DFT results

MACE-MPA-0 (machine-learned potential) predicts that NbW4GeSi9 (I4mm) has an E_form of -0.34 eV/atom. PET-OMat-S (machine-learned potential) predicts that W2MoSnS8 (P-6m2) (remark: doubtful: it includes the strain energy of another functional's geometry) has an E_form of -0.56 eV/atom. r²SCAN gives KLaSn2S6 (P4/mmm) (remark: doubtful: it includes the strain energy of another functional's geometry) an E_form of -1.00 eV/atom. PET-MAD-S 1.6 (machine-learned potential) gives Pb3Si (R3m) an E_form of 0.35 eV/atom. PET-MAD-S 1.6 (machine-learned potential) gives TaTiAl6 (P-6m2) an E_form of -0.25 eV/atom. PET-OMAD-S (machine-learned potential) gives InAl5N6 (Cm) an E_form of -1.20 eV/atom. SevenNet-l3i5 (machine-learned potential) predicts that ordered Sn0.75Si0.25O2 (P3m1) has an E_form of -1.56 eV/atom. PBE gives Pb3HfTi2O9 (P4mm) an E_form of -2.36 eV/atom. PBE predicts that PbSi5C5Sn (Cm) (remark: doubtful: it includes the strain energy of another functional's geometry) has an E_form of 0.53 eV/atom. PET-OMAD-S (machine-learned potential) predicts that tetragonal SnP has an E_form of -0.07 eV/atom. PET-OMat-S (machine-learned potential) predicts that half-Heusler HfCoBi has an E_form of -0.34 eV/atom. PBE gives CrMn4Co10Ga5 (R-3m) an E_form of -0.20 eV/atom. revPBE gives K2AgTaS4 (Fddd) an E_form of -1.13 eV/atom. PBE gives Zr2Ge2SeO (P4mm) an E_form of -1.16 eV/atom. r²SCAN gives AlBAs2 (P3m1) (remark: doubtful: it includes the strain energy of another functional's geometry) an E_form of 0.17 eV/atom. PBE predicts that Sc3AlO6 (Cm) (remark: doubtful: it includes the strain energy of another functional's geometry) has an E_form of -3.30 eV/atom. PBE predicts that NbRe5 (Cmmm) (remark: doubtful: it includes the strain energy of another functional's geometry) has an E_form of 0.15 eV/atom. r2SCAN+D3(BJ) gives Cs2Au2Br3Cl3 (Fmm2) (remark: doubtful: it includes the strain energy of another functional's geometry) an E_form of -1.24 eV/atom. PBE gives PtCu4Al5 (C2/m) an E_form of -0.39 eV/atom. MACE-MPA-0 (machine-learned potential) gives CaPbZr2O6 (Pmm2) an E_form of -2.94 eV/atom. rev-vdW-DF2 predicts that BaSnO2 (Pma2) has an E_form of -2.13 eV/atom. LDA gives TaMoP2Cl2 (P-6m2) (remark: doubtful: it includes the strain energy of another functional's geometry) an E_form of -0.58 eV/atom. PBEsol gives Hf2Al3C4 (P6_3/mmc) an E_form of -0.53 eV/atom. PBE+D3(BJ) predicts that InB7N8 (Cm) has an E_form of -0.87 eV/atom.